First-principles data

[r2SCAN meta-GGA] β-Ga2O3 (C2/m), Li on Ga's site next to a vacancy of O, on the Ga site with 6 O neighbours at a mean 2.00 Å and the O site with 3 Ga neighbours at a mean 1.87 Å, net spin 1 μB at charge -1 and 0 μB at charge -2, in a metastable form at charge -1 (remark: one charge is never the lowest (negative U); such energies were too low in their lab check): vertical photoionisation energy for electron release from charge state -2 = 2.37 eV
[HSE06 hybrid DFT] monoclinic ZrO2 (P21/c), Ir on Zr's site, net spin 0 μB at charge -1 and 1 μB at charge -2 (remark: a lower electronic state was found; one charge is never the lowest (negative U); such energies were too low in their lab check): vertical photoionisation energy for electron release from charge state -2 = 3.83 eV